1. O1-NiO<sub>2</sub>, V<sub>Ni</sub>: r²SCAN+rVV10 with HSE06 band edges (remark: further charges may be stable) (+/0) thermodynamic transition level above the valence band edge 1.10 eV, (+/0) thermodynamic transition level below the conduction band edge 1.38 eV, (0/-) thermodynamic transition level above the valence band edge 1.75 eV, (0/-) thermodynamic transition level below the conduction band edge 0.73 eV, (-/2-) thermodynamic transition level above the valence band edge 2.14 eV, (-/2-) thermodynamic transition level below the conduction band edge 0.34 eV
2. cubic Sc2O3 in Ia-3, Zr on Sc's site: PBE0 (+/-) thermodynamic transition level above the valence band edge 5.60 eV
3. BaZrO3 in R-3c, Zr vacancy: hybrid DFT (HSE06) (4+/3+) thermodynamic transition level above the valence band edge 0.42 eV, (4+/3+) thermodynamic transition level below the conduction band edge 4.28 eV, (0/4-) thermodynamic transition level above the valence band edge 1.44 eV, (0/4-) thermodynamic transition level below the conduction band edge 3.26 eV
4. ThOSe in P4/nmm, V<sub>Se</sub>: hybrid DFT (HSE06) (remark: further charges may be stable) (2+/+) thermodynamic transition level above the valence band edge 1.56 eV, (2+/+) thermodynamic transition level below the conduction band edge 0.04 eV, (+/0) thermodynamic transition level above the valence band edge 1.60 eV, (+/0) thermodynamic transition level below the conduction band edge 0.01 eV
5. anti-CdCl2-type Cs<sub>2</sub>O in R-3m, Ba<sub>Cs</sub>: hybrid DFT (HSE06) (+/0) thermodynamic transition level above the valence band edge 2.08 eV, (+/0) thermodynamic transition level below the conduction band edge 0.18 eV
6. In<sub>8</sub>As<sub>7</sub>P in F-43m, C<sub>As</sub>, site 4a at 0 0 0: hybrid DFT (HSE06) (0/-) thermodynamic transition level above the valence band edge 0.03 eV, (0/-) thermodynamic transition level below the conduction band edge 0.51 eV
7. CuGa<sub>3</sub>As<sub>2</sub>Te<sub>2</sub> in P-4m2, N<sub>Te</sub>: hybrid DFT (HSE06) (0/-) thermodynamic transition level above the valence band edge 0.04 eV, (0/-) thermodynamic transition level below the conduction band edge 0.90 eV
8. CuGaOS in P2<sub>1</sub>/c, V<sub>Cu</sub>: hybrid DFT (HSE06) (0/-) thermodynamic transition level above the valence band edge 0.13 eV, (0/-) thermodynamic transition level below the conduction band edge 1.21 eV
9. CsAg5Te3 in P42/mnm, N on Te's site, site 8i at 0.18 0.61 0: hybrid DFT (HSE06) (0/-) thermodynamic transition level above the valence band edge 0.33 eV, (0/-) thermodynamic transition level below the conduction band edge 0.19 eV
10. HfZrO4 in P21, Zr vacancy: hybrid DFT (HSE06) (+/0) thermodynamic transition level above the valence band edge 1.07 eV, (+/0) thermodynamic transition level below the conduction band edge 4.67 eV, (0/-) thermodynamic transition level above the valence band edge 1.53 eV, (0/-) thermodynamic transition level below the conduction band edge 4.21 eV, (-/2-) thermodynamic transition level above the valence band edge 1.77 eV, (-/2-) thermodynamic transition level below the conduction band edge 3.96 eV
11. chalcopyrite CuGaTe2 in I-42d, interstitial Te: hybrid DFT (HSE06) (+/0) thermodynamic transition level above the valence band edge 0.09 eV, (+/0) thermodynamic transition level below the conduction band edge 1.30 eV, (0/-) thermodynamic transition level above the valence band edge 1.20 eV, (0/-) thermodynamic transition level below the conduction band edge 0.20 eV
12. In2MoO4(TeO3)2 in P21/c, Sb on Te's site, site 4e at 0.19 0.19 0.47: r²SCAN+rVV10 with HSE06 band edges (+/-) thermodynamic transition level above the valence band edge 1.99 eV, (+/-) thermodynamic transition level below the conduction band edge 1.93 eV
13. Sn<sub>7</sub>GeO<sub>16</sub> in Immm, Al<sub>Sn</sub>, site 2a at 0 0 0: hybrid DFT (HSE06) (remark: further charges may be stable) (+/0) thermodynamic transition level above the valence band edge 0.28 eV, (+/0) thermodynamic transition level below the conduction band edge 2.55 eV, (0/-) thermodynamic transition level above the valence band edge 0.63 eV, (0/-) thermodynamic transition level below the conduction band edge 2.21 eV
14. monoclinic ZrO<sub>2</sub>, N<sub>O</sub>, site 4e at 0.05 0.76 0.02: hybrid DFT (HSE06) (3+/2+) thermodynamic transition level above the valence band edge 0.55 eV, (3+/2+) thermodynamic transition level below the conduction band edge 4.65 eV, (2+/+) thermodynamic transition level above the valence band edge 1.38 eV, (2+/+) thermodynamic transition level below the conduction band edge 3.83 eV, (+/-) thermodynamic transition level above the valence band edge 1.63 eV, (+/-) thermodynamic transition level below the conduction band edge 3.57 eV
15. NaLaGa<sub>4</sub>S<sub>8</sub> in Fddd, V<sub>Ga</sub>, site 32h at 0.09 0.3 0.25: hybrid DFT (HSE06) (3+/+) thermodynamic transition level above the valence band edge 0.64 eV, (3+/+) thermodynamic transition level below the conduction band edge 2.59 eV, (+/-) thermodynamic transition level above the valence band edge 1.69 eV, (+/-) thermodynamic transition level below the conduction band edge 1.53 eV, (-/3-) thermodynamic transition level above the valence band edge 2.14 eV, (-/3-) thermodynamic transition level below the conduction band edge 1.08 eV
16. 4H-silicon carbide, Mn-on-C substitution, site 2a at 0 0 0.19: r²SCAN with HSE06 band edges (2+/+) thermodynamic transition level above the valence band edge 1.34 eV, (2+/+) thermodynamic transition level below the conduction band edge 1.80 eV, (+/0) thermodynamic transition level above the valence band edge 2.06 eV, (+/0) thermodynamic transition level below the conduction band edge 1.08 eV, (0/-) thermodynamic transition level above the valence band edge 2.69 eV, (0/-) thermodynamic transition level below the conduction band edge 0.45 eV